Simulation summary

compound; symmetry; case; method; mean electron effective mass [m_e]
ZnGaAlSe4; I-4; -; optB86b-vdW; 0.16
ordered TiSi0.5Ge0.5O4; I-4m2; cell parameters taken from Zr2SiGeO8; HSE; 3.65
C10F4N4S4; P21/c; cell parameters taken from C10H4N4S4; rVV10; 2.32
Rb3TcO4; I-42m; +2% uniaxial strain along [100]; HLE17; 2.85